DFT results

According to r²SCAN-L, Co2ZrGe2 (space group #139) has an electronic DOS in a window of about ±0.2 eV centered on the Fermi energy of 0.606 states/eV per atom. According to PET-OMat-S (machine-learned potential), a (110) slab of CaSc4Zn5 (space group #123) (9.5 Å thin film) has a specific surface energy of 1.0 J m⁻². According to SevenNet-l3i5 (machine-learned potential), LuBiO4 (space group #13) (remark: doubtful; without LO-TO splitting) has an ω_max(Γ) of 607 cm⁻¹. At the DFT-r2SCAN level, gallium substituting for cobalt in WMoRu5Co (space group #38) (substitution level 1/4) shows an a of 4.308 Å, a lattice parameter b of 5.441 Å, a cell length c of 9.362 Å, a mean distance between the dopant and its 12 nearest neighbours of 2.720 Å and a ΔV_atom/V_atom of 0.876 %.